Computed values

| Crystal | Symmetry | Functional | Formation energy [eV per atom] |
|---|---|---|---|
| monoclinic BaFeTeO6 | C2 | r²SCANh | -1.8 |